First-principles data

Sn_4/F-TiN(111) (full F layer on the next N sites), lowest-energy structure found, unreacted with the surface by PBEsol (remark: the same calculation in r2SCAN+rVV10 missed its lab check; an idealized termination) -> splitting energy into 2-atom + 2-atom adsorbed clusters 4.28 eV
Sn_4 cluster on α-cristobalite SiO2(101) (2.4 OSiMe3/nm², 2.4 OH/nm²), lowest-energy structure found, unreacted with the surface by rev-vdW-DF2 (remark: the same calculation in r2SCAN+rVV10 missed its lab check; may include a change of the surface itself) -> splitting energy into 2-atom + 2-atom adsorbed clusters 3.38 eV
a 4-atom Nb cluster on bare Si(100), with buckled dimers (p(2×2)), lowest form found, unreacted with the surface by r²SCAN+rVV10 (remark: this method missed its lab check; an atom lies within the surface; rests on an intact structure that is metastable against reacting with the surface; the flat form isn't level) -> splitting energy into 2-atom + 2-atom adsorbed clusters 1.63 eV